clean Si(001)-2×1, strained by −3.0% in its plane, reaction Te (adatom) + Si (top layer) → Te (top layer) + Si (adatom) (an adatom's exchange into the top layer), 2.22 nm² cell
functional: HSE06-D3(BJ)//r²SCAN+rVV10
remark: not checked against measurements
energy change of the reaction: 0.99 eV
reaction energy to the product, at the best site found: 0.29 eV

Mo (110), bare, reaction Mo(CO)6 → Mo(CO)5* + CO* at a full inhibitor layer of trimethoxy(propyl)silane (bound by Si(nPr)(OMe)3 → SiC5H13O2* + CH2O* + ½ H2; 2.0 per nm²), surface cell area 1.54 nm²
functional: rev-vdW-DF2//r²SCAN+rVV10
remark: not checked against measurements; other bonds change too; the inhibitors move aside, over an unknown barrier
final-state energy with products adsorbed, relative to reactants at infinite separation: -2.11 eV

the reaction CN* → C* + N* on Hf/N-terminated HfN(100)
functional: optB88-vdW//rev-vdW-DF2
remark: not checked against measurements; the program warned about an electronic state
reaction energy relative to isolated adsorbed species, without coadsorbate interactions: 2.43 eV

vitreous GeO₂, reaction Ge-O + H2O → Ge-OH + H-O of one molecule with one Ge-O bond, for one representative 1.76 Å Ge–O bond, attacked Ge coordinated by 4 O, leaving O by 2 Ge, Ge–O–Ge angle 126°
functional: r²SCAN+rVV10
remark: this method missed its lab check on reaction energies; a learned potential made the glass; other bonds change too
reaction energy ΔE referenced to the isolated molecule and the bare glass, negative if favorable: -0.06 eV

CHCHCHCHC(a) → CHCHCCHC(a) + H(a) on the Co(0001) facet
functional: optB88-vdW//rev-vdW-DF2
remark: not checked against measurements
reaction energy relative to isolated adsorbed species, without coadsorbate interactions: 0.15 eV

FSG (SiOF) with 7 at.% F (modeled as Si₃₆F₈O₆₈), reaction Si-O + HCl → Si-Cl + H-O of one molecule with one Si-O bond, minimum encountered when sampling such bonds
functional: r²SCAN+rVV10
remark: this method missed its lab check on reaction energies; the glass is a bond-switching model
reaction energy ΔE referenced to the isolated molecule and the bare glass, negative if favorable: -0.24 eV

fluorine-terminated m-HfO₂(1̄11) with a F surface density of 18.3 nm⁻², ligand transfer F* + BCl3 → Cl* + BFCl2, which hands Cl to a top Hf atom (originally bonded to 5 F and 3 O), 1.31 nm² supercell
functional: RPBE//r²SCAN+rVV10
remark: not checked against measurements; a surface atom is also pulled from its site; the product has a lower form; the starting site has a lower form; the surface is metastable, as it has a lower form
ΔE_rxn (separated reactants → separated products): -0.92 eV
E_des(product): -0.63 eV

a-SiO₂ (4.1 OH/nm²), reaction O-H* + Hf(NMe2)4 → O-Hf(NMe2)3* + HNMe2 (Hf(NMe2)4 = tetrakis(dimethylamido)hafnium) at a full inhibitor layer of butanoic acid (bound by nPrCOOH + OH* → C4H7O2* + H2O; 3.4 per nm²), less one molecule per cell,, surface cell area 1.45 nm²
functional: HSE06-D3(BJ)//r²SCAN+rVV10
remark: not checked against measurements; one patch of a glass that a learned potential made; the slab has a lower form
final-state energy with products adsorbed, relative to reactants at infinite separation: -2.76 eV
ΔE_rxn (separated reactants → separated products): -1.89 eV